First-principles data

ωB97X-D3(BJ) gives the entrance-channel complex of the protolysis VCl4(g) + (CH3)3CNH2(g) → V((CH3)3CNH)Cl3(g) + HCl(g) (total electron spin 1/2) a H-Cl distance (bond that the reaction forms) of 2.62 Å and a H-Cl Mayer bond order (bond that the reaction forms) of 0.02.